First-principles data

ordered TaW0.5Mo1.5 in P4/mmm by LDA+SOC => density of states within about 0.2 eV of the Fermi level 0.489 states/eV per atom